Computed values

| Formula | Symmetry | Functional | Remark | Formation energy [eV/atom] |
|---|---|---|---|---|
| Fe2PtB3 | Cmcm | DFT-r2SCAN | not the ground state; doubtful: it includes the strain energy of another functional's geometry | 0.0 |